We ran PBEsol on r2SCAN geometries on the recoil ejection of F from the surface of fluorine-modified germanium (100) (starting surface: clean, p(2×2) asymmetric dimers, amount added: 9.4 atoms/nm²) (topmost F, bonded to 1 surface Ge atom, initial velocity along the outward normal, 1.28 nm² supercell, T = 0 K) (remark: the same calculation in r2SCAN missed its lab check on differences between elements' cohesive energies) and found that its single-point removal energy of neutral F with no geometry optimization is 5.25 eV.
When a P-for-In substitution in ZnInGaO<sub>4</sub> (R3m) (ordered cell, q = +2, no phonon-electron scattering, isotropic average) is calculated with r2SCAN + T-matrix and Boltzmann transport (remark: this method missed its lab check on dopants that give free carriers; the defect's scattering is probably a little low; the real, disordered material conducts heat much less well), the threshold defect concentration (10% decrease in lattice thermal conductivity κ<sub>lat</sub>, 300 K) is 3.6e+19 cm^-3 and the threshold defect concentration (50% decrease in lattice thermal conductivity κ<sub>lat</sub>, 300 K) is 7e+20 cm^-3.
We ran DFT (r2SCAN) on a Ga vacancy in cubic GaP (overall spin moment 2 μB when the defect charge is -1, 1 μB when it is -2) and found that its mass-weighted lattice relaxation ΔQ between the -1 and -2 charge states is 2.19 amu^½ Å and its ΔR<sub>max</sub> between charge states -1 and -2 is 0.12 Å.
We ran optB86b-vdW on r2SCAN geometries on In diffusion via vacancies in Ru<sub>2</sub>Al<sub>3</sub> (I4/mmm) (substitutional on the Ru site, paired with V_Ru) (remark: not checked against measurements; an upper bound; activation energies built on it missed their lab check) and found that its E<sub>m</sub> in the (001) plane is 3.23 eV, its upper bound on the migration barrier for three-dimensional diffusion is 6.17 eV and its peak energy of the highest impurity–vacancy exchange step, measured from the most strongly bound impurity–vacancy pair is 2.18 eV.
When Al diffusion along the Ir Σ5(001) twist GB (fcc) is calculated with RPBE (remark: the same calculation in r2SCAN missed its lab check), the ΔE<sub>sub</sub> of Al relative to the most stable Al state there is 0.00 eV, the energy of the Al_Ir–V_Ir pair relative to the most stable Al state there is 1.12 eV and the energy of interstitial or interstitialcy Al above the most favourable Al configuration there is 1.73 eV.
We ran HISS on the Ga–vacancy complex (Ga<sub>Zn</sub>–V<sub>Zn</sub>) in wurtzite ZnO (P6<sub>3</sub>mc) (overall spin moment 2 μB when the defect charge is +1, 1 μB when it is 0) (remark: from an extrapolated curve; such barriers missed their lab check, and real ones can be far lower) and found that its classical e⁻ capture barrier (CCD curve crossing, q<sub>initial</sub> = +1) is 0.40 eV and its ΔE<sub>b</sub> for hole capture, q = 0 (classical, from potential energy curves along the configuration coordinate) is 0.00 eV.
When a Zn atom (bonded to 4 O; 2.47 Å from the defect) (the lower in coupling of 2 such) at interstitial H (charge -1; as a hydroxyl; nearest metals Zn at 2.4 Å, Zn at 2.5 Å, Zn at 2.5 Å, Zn at 2.6 Å and In at 3.0 Å) in amorphous In-Zn oxide (In:Zn = 2:1) is calculated with DFT (r2SCAN) (remark: such values missed their lab check; a learned potential made the glass; it may ionize in a larger cell; metals trap two of the electrons, and in HSE06 such forms are almost never as stable as charge +1), the ⁶⁷Zn quadrupole coupling C_Q (eQV_zz/h) is -10.4 MHz and the η<sub>Q</sub> is 0.28.
When a Ga atom (bonded to 4 O; to 5 O without the defect; 2.32 Å from the defect) at an O vacancy (charge +2; the missing O was bonded to 2 In, 1 Ga and 1 Zn; nearest metals In at 2.3 Å, In at 2.3 Å, Ga at 2.3 Å, Zn at 2.4 Å and Ga at 3.6 Å) in amorphous In-Ga-Zn oxide (In:Ga:Zn = 3:2:1) is calculated with LAK on r2SCAN geometries (remark: such values missed their lab check; a learned potential made the glass; includes a lasting rearrangement of the glass), the ⁷¹Ga quadrupole coupling C_Q (eQV_zz/h) is -14.3 MHz.
When SiH<sub>3</sub>Cl* ⟶ SiH<sub>2</sub>Cl* + H* on a 5.1 nm⁻² F-precovered, Si-terminated IrSi(011) surface (b < a < c) (surface cell area 1.57 nm²) is calculated with optB88-vdW//rev-vdW-DF2 (remark: the same calculation in rev-vdW-DF2 missed its lab check on clean surfaces' barriers; the clean surface's value is doubtful), the transition-state energy relative to that on the clean surface, both referenced to the gas phase is -0.17 eV.
We ran optB88-vdW//rev-vdW-DF2 on the reaction Rh(EtCp)(CO)2* → Rh(EtCp)(CO)* + CO* on Rh(111) precovered with 5.7 NH per nm² (surface cell area 1.57 nm²) (remark: the same calculation in rev-vdW-DF2 missed its lab check on clean surfaces' barriers) and found that its activation energy from the adsorbed reactant is 0.18 eV, its E<sub>TS</sub> − E(gas-phase reactant) is -2.36 eV and its transition-state energy relative to that on the clean surface, both referenced to the gas phase is 1.01 eV.
We ran BEEF-vdW on rev-vdW-DF2 geometries on an ordered monolayer of the carboxylic acid C8H8O2 (R-COOH → RCOO* + ½ H2, R = benzyl) on bare Al(111) (4.15 molecules per nm², 2 per cell) (remark: this kind of calculation missed its lab check; such changes were mostly too negative; a thicker slab binds a little more weakly) and found that its work function shift relative to the uncoated surface is -1.17 eV.
When diffusion of the Sn<sub>Au</sub>-V<sub>Au</sub> complex in face-centered cubic Au (path: the lowest for long-range travel) is calculated with DFT (r2SCAN), the migration barrier E<sub>m</sub> is 0.52 eV.